First-principles data

HSE run on Li4P2O8·4H2O (P2_1/c, no. 14), (100) slab, outermost layer H, subsurface LiO, from the bulk band edges finished: E_vac − E_VBM = 7.03 eV
r²SCAN run on La1 Mg1 Zn1 (P-62m, no. 189), (11-21) slab, outermost layer half a plane of MgZn, subsurface La and, on the other side, outermost layer half a plane of MgZn, subsurface 2 Zn finished: averaged surface energy E_surf = 0.97 J m-2, mean surface stress (f_xx + f_yy)/2 (tension positive) = 0.6 N/m
r²SCAN run on Mg2 N2 Zn1 (I4/mmm, no. 139), (110) slab, outermost layer Mg2 N2 Zn1, subsurface Mg2 N2 Zn1, from the bulk band edges finished: E_vac − E_VBM = 4.36 eV
r²SCAN run on gamma-CuMoO4 (P-1, no. 2), (010) slab, outermost layer O, subsurface MoO, Cu, O, O and O finished: displacement of surface oxygen atoms away from the middle of the slab = 0.21 Å
r²SCAN run on Al1 F5 Sr1 (P2_1/c, no. 14), small electron polaron finished: E_trap = 0.47 eV, E_c − E_t = 4.69 eV, lattice distortion energy = 4.22 eV
r²SCAN run on (CuxIn1−x)2O (x = 0.95) (Pn-3m, no. 224), random-alloy phase (remark: The cell didn't keep the structure that is given, since its atoms moved up to 1.3 Å from their sites, so its values are those of a distorted form) finished: atomic volume = 13.0 Å^3/atom
r²SCAN run on epsilon-Ti2N (P42/mnm), dilute O solute on N's site (remark: with a chemical potential of -4.37 eV for the replaced atom) finished: solution energy referenced to the solute's elemental chemical potential = -5.86 eV
r²SCAN run on Fe5 P3 Zr1 (Pnma, no. 62), (001) slab, outermost layer P, subsurface Fe and Fe finished: displacement of surface phosphorus atoms away from the middle of the slab = 0.15 Å
r²SCAN run on Ni5 O6 (C2/m, no. 12) finished: formation energy = -1.10 eV atom⁻¹
r²SCAN run on Cs3NaMo2O8 (P-3m1), (0001) surface, ending in half a plane of Na over Cs finished: occupied surface-state level above the bulk VBM = 0.14 eV, isotropic surface stress f (tensile positive) = -0.6 N/m
r²SCAN run on Y10In3Sn3 (P-62m), (10-11) surface, ending in half a plane of YIn over Y finished: displacement of surface yttrium atoms away from the middle of the slab = -0.41 Å, displacement of surface indium atoms away from the middle of the slab = -0.30 Å
r²SCAN run on Na2 Ni1 O2 Rb1 (I4/mmm, no. 139), (100) slab, outermost layer Na2 Ni1 O2 Rb1, subsurface Na2 Ni1 O2 Rb1 finished: displacement of surface sodium atoms away from the middle of the slab = -0.09 Å, displacement of surface oxygen atoms away from the middle of the slab = -0.06 Å, displacement of surface rubidium atoms away from the middle of the slab = 0.22 Å, displacement of surface nickel atoms away from the middle of the slab = -0.01 Å
r2SCAN+rVV10 with HSE06 band edges run on CdC4N2H4Cl2 (C2/m, no. 12), H-site vacancy, at the chemical potentials of the host's decomposition phases finished: E_form at the VBM (q = +1) = -0.51 eV, E_form at the VBM (q = 0) = 1.99 eV, E_form at the VBM (q = -1) = 5.53 eV
r²SCAN run on tolovkite (IrSbS) (P2_13, no. 198), neutral Sb-site vacancy, antimony-rich environment finished: formation energy without structural relaxation = 5.17 eV, total magnetic moment change ΔM = 1 μ_B
r²SCAN run on Al1 Pt6 Y2 (C2/m, no. 12), (100) slab, outermost layer Y, subsurface 2 Pt finished: displacement of surface yttrium atoms away from the middle of the slab = -0.05 Å
r²SCAN run on rock-salt TiN, Sn–vacancy pair moving on the Ti sublattice finished: migration barrier in all three dimensions = 3.81 eV, highest transition state energy for dopant hopping = 2.48 eV